Simulation summary

[PET-OMat-S (machine-learned potential)] tetragonal Ag1 Mn2 Ta3 (P4/mmm): E_form = -0.03 eV atom⁻¹
[GGA-PBEsol] tetragonal Si8 W1 (I4/mmm): E_form = 0.25 eV atom⁻¹
[GGA-PBEsol] Cs2S5 (C2/m): E_form = -0.62 eV atom⁻¹
[HSE] rhombohedral In3 S6 Sc1 (R-3): E_form = -0.99 eV atom⁻¹
[r²SCAN] rhombohedral Ge1 H6 Sr1 (R-3m): E_form = -0.09 eV atom⁻¹
[GGA-PBEsol] Hf3Ga3Al2 (Pmmm): E_form = -0.45 eV atom⁻¹
[GGA-PBEsol] MnNi2 (P21/m): E_form = -0.05 eV atom⁻¹
[rSCAN] tetragonal Al1 Mo1 V2 (P42/mmc) (remark: doubtful: it includes the strain energy of another functional's geometry): E_form = -0.20 eV atom⁻¹
[r2SCAN+D3(BJ)] monoclinic Bi4 O8 Pb1 Sr1 (Cm): E_form = -1.60 eV atom⁻¹
[GGA-PBEsol] monoclinic Be1 Pb1 S1 Se1 (Cm): E_form = -0.55 eV atom⁻¹
[optB88-vdW] orthorhombic Ir1 Te3 Y4 (Cmmm), Imma order (remark: doubtful: it includes the strain energy of another functional's geometry): E_form = -1.32 eV atom⁻¹
[r2SCAN+rVV10] hexagonal Mo1 N4 V2 Zr1 (P-6m2): E_form = -1.11 eV atom⁻¹
[RPA@r2SCAN] hexagonal Mo1 S4 W1 (P-6m2) (remark: doubtful: it includes the strain energy of another functional's geometry): E_form = -1.02 eV atom⁻¹
[HSE06+D3(BJ)] B4N2PAs (Pmm2) (remark: doubtful: it includes the strain energy of another functional's geometry): E_form = -0.09 eV atom⁻¹
[r²SCAN] trigonal S8 Sn2 Ta1 W1 (P3m1) (remark: doubtful: it includes the strain energy of another functional's geometry): E_form = -0.55 eV atom⁻¹
[LDA] C6H12Se2 (P-1) (remark: doubtful: it includes the strain energy of another functional's geometry): E_form = -0.09 eV atom⁻¹
[r2SCAN+D3(BJ)] NbOBr2 (C2): E_form = -1.93 eV atom⁻¹
[MACE-MPA-0 (machine-learned potential)] rhombohedral Be1 Hg2 Te4 Zn1 (R3m): E_form = -0.24 eV atom⁻¹
[PET-OMat-S (machine-learned potential)] tetragonal In4 Ir1 Lu5 (P4/mmm): E_form = -0.54 eV atom⁻¹
[HSE] K2Al2S3Te (C2): E_form = -1.25 eV atom⁻¹
[PET-OMat-S (machine-learned potential)] LiMgLa2Rh2Si4 (C222): E_form = -0.74 eV atom⁻¹
[r2SCAN+D4] Cu4Si2TeSe5 (Cm) (remark: doubtful: it includes the strain energy of another functional's geometry): E_form = -0.30 eV atom⁻¹
[HSE] trigonal Cl6 Li1 Na2 Ti1 (P-3m1): E_form = -1.86 eV atom⁻¹
[r²SCAN] trigonal Ag1 Cl6 Co1 Na2 (P-3m1): E_form = -1.20 eV atom⁻¹
[rev-vdW-DF2] monoclinic Br3 O1 Sb1 (C2/m): E_form = -0.78 eV atom⁻¹
[vdW-DF] rhombohedral Au1 Ba2 Br1 O2 (R-3m) (remark: doubtful: it includes the strain energy of another functional's geometry): E_form = -2.32 eV atom⁻¹
[mBEEF] tetragonal Mn3 Pb1 (P4mm) (remark: doubtful: it includes the strain energy of another functional's geometry): E_form = 0.13 eV atom⁻¹
[r²SCAN] orthorhombic Co1 Ni1 Pt1 Si6 (Imm2): E_form = -0.42 eV atom⁻¹
[PET-OMat-S (machine-learned potential)] monoclinic Mo1 S1 Se1 (Pm) (remark: doubtful: it includes the strain energy of another functional's geometry): E_form = -0.77 eV atom⁻¹
[GGA-PBEsol] hexagonal B4 Sc1 Zr1 (P6/mmm): E_form = -0.99 eV atom⁻¹
[r2SCAN+rVV10] CdLa2MnO6 (R3), R3 order with 57% unlike pairs (remark: doubtful: it includes the strain energy of another functional's geometry): E_form = -2.77 eV atom⁻¹
[optPBE-vdW] hexagonal Au1 In4 La12 Ni1 (P-62m): E_form = -0.40 eV atom⁻¹